First-principles data

formula, system, functional, remark, E(+1/-1) − E_V in bixbyite In₂O₃ [eV]
H at an interstitial site near the interface between (001)-oriented bixbyite In₂O₃ and an amorphous Al₂O₃ overlayer, "bixbyite In₂O₃, 2.3 Å from interface 1, O CN = 1 at q = +1, In CN = 2 at q = -1", TASK, one site in one model; one charge is only metastable; its depth differs with its charge; the same calculation in HSE06 missed its lab check, 2.78